At the rev-vdW-DF2 level, the band of the Mo-Cl stretch of Cl bonded to Mo (one mode per cell) at the reacting site after the step O-MoCl4* + H2O → O-MoCl3(OH)* + HCl (earlier: MoCl5 binds at O-H and loses Cl as HCl) on α-cristobalite SiO₂(101) surface with 4.9 single silanol groups per nm² (computational cell 1.6 nm² in area) (remark: the product may have lower forms) shows an avg. bond length (stretching bonds) of 2.276 angstrom.